Simulation summary

Compound, Symmetry, Method, Formation energy from the elements [eV per atom]
Sc2HgO4, "C2/m, No. 12", r2SCANh, -2.80